DFT results

The (01-1) face of lithium zirconium telluride LiZr5Te10 (space group No. 2) was studied in r2SCAN+rVV10, where its work function equals 4.25 eV.